First-principles data

Formula & Case & Method & Remark & Mo 3d5/2 BE (vs. E$_{F}$, one-point calibration to experiment) [eV] & XPS chemical shift of Mo 3d5/2 from the substrate component [eV] \\
\hline
pristine Mo(110) & surface Mo atom (bonded to 10 Mo, and to O of the adsorbate; 0.1 Å above the adsorbate-free surface's top heavy atom; one of 3 alike) beside the adsorbed product of the step OH* → O* + H* (earlier: OH is adsorbed alone), adsorbed at an areal density of 0.89/nm² & PBEsol ΔSCF on r2SCAN+rVV10 geometries & the product may have lower forms & 227.97 & 0.08 \\